First-principles data

amorphous In-Ga oxide (In:Ga = 1:2), O atom (neighbours Ga at 1.84 Å (which has 4 O), In at 2.03 Å (4 O), In at 2.23 Å (4 O); 3.54 Å from the defect) at an O vacancy (charge 0; the missing O was bonded to 1 In and 2 Ga; nearest metals In at 1.6 Å, Ga at 1.7 Å, Ga at 2.4 Å, Ga at 3.2 Å and Ga at 3.7 Å)
functional: LAK with a full core hole on r2SCAN geometries
remark: such values missed their lab check; a learned potential made the glass
O K-edge absorption onset shift relative to the same atom without the defect: -0.80 eV
shift in the center of gravity of the O K-edge absorption relative to the same atom without the defect: -0.03 eV

amorphous Ga-Zn-O with Ga:Zn = 1:1, O atom (of those within 4 Å) whose 1s level changes most at an O vacancy (charge +2)
functional: LAK with a full core hole on r2SCAN geometries
remark: such values missed their lab check; a learned potential made the glass; most sites include a lasting rearrangement of the glass
shift of the O K-edge absorption onset relative to the same atom without the defect, mean over the 5 sites bonded to 3 Ga: 0.13 eV
O K-edge XAS onset shift vs. the same atom without the defect (mean of the 5 sites with 3 Ga and 1 Zn nearest neighbors): 0.23 eV
O K-edge XAS onset shift vs. the same atom without the defect (mean of the 7 sites with 1 Ga and 2 Zn nearest neighbors): -0.61 eV
⟨ΔE<sub>centroid</sub>⟩ (O K-edge XAS, same atom with defect minus without, mean over 36 sites): -0.05 eV
O K-edge XAS center-of-mass shift relative to the same atom with no defect (bottom of the range over 36 sites): -0.56 eV
shift in the center of gravity of the O K-edge absorption spectrum relative to the same atom in the defect-free structure, highest value among 36 sites: 0.59 eV